Computed values

Na2ScSbSe4 (space group P2/m)
functional: rMS-RPBEl
mean atomic volume: 25.5 Å³ per atom

Ba$_{3}$La$_{6}$CoCu$_{2}$ (space group P-31c)
functional: HSEsol
remark: doubtful: it includes the strain energy of another functional's geometry
E − E(P-31m order, 67% unlike pairs): -4.310 meV atom⁻¹

Ti6Ga2O (space group Fm-3m)
functional: DFT (PBEsol)
remark: doubtful: the gap is so narrow that the bands may be crossed or inverted
theoretical electronic band gap: 0.02 eV

Mg$_{2}$CuAlTe$_{4}$ (space group I-42m)
functional: PET-OMat-S (machine-learned potential)
min. optical phonon freq. at Γ (imag. as negative): 53.11 cm^-1

In$_{3}$VO$_{7}$ (space group R3m), +2% biaxial strain parallel to (0001)
functional: HSE06+BSE
E$_{b}$^exc of the direct-exciton ground state: 1.371 eV
lowest bright exciton energy: 3.413 eV
n$_{BSE}$(589 nm): 2.044

YNiLi (space group Pmma), fixed YNiCu cell
functional: HISS
theoretical electronic band gap: 0.00 eV

CsSbTe$_{2}$ (space group R3m), +2.4% shear, axes [0001] and [11-20]
functional: DFT-LDA
strain energy per atom: 1.429 meV atom⁻¹
shear stress: 0.507 GPa

Ti$_{3}$Ag$_{3}$Co$_{2}$ (space group R-3m)
functional: r2SCAN meta-GGA
remark: doubtful: a missing or small moment may come from starting with too little spin, or none
ρ$_{calc}$: 8.103 g/cm3
average distance from each atom to its closest neighbor: 2.764 Å
lattice parameter along the a axis: 5.541 Å
unit-cell edge length c: 13.53 Å
average nearest-neighbor distance at the 12-coordinate Co site: 2.767 Å

Mg$_{2}$CdHgTe$_{4}$ (space group I-4), +1.5% biaxial strain parallel to (001)
functional: TASK
harmonic mean of the directional hole effective masses: 0.430 m₀

C$_{10}$H$_{4}$N$_{2}$S$_{2}$ (space group P-1), biaxially strained by +1% in the (010) plane, cell otherwise fixed
functional: r²SCAN+D3(BJ)
harmonic mean of the directional hole effective masses: 1.941 m₀
strain energy per atom: 0.222 meV atom⁻¹
direction-averaged in-plane stress σ$_{ip}$ (positive for tension): 0.277 GPa

TaNb$_{3}$C$_{4}$ (space group Pm-3m)
functional: PET-MAD-S 1.6 (machine-learned potential)
aggregate compressional wave velocity V$_{P}$: 6.433 km/s
S-wave velocity of the polycrystalline material: 3.640 km/s
θ$_{D}$ from the mean sound velocity: 537.3 K

RuAlC (space group P2$_{1}$/m)
functional: BLYP
mean density of states in a window of roughly ±0.4 eV centred on E$_{F}$: 0.362 states/eV per atom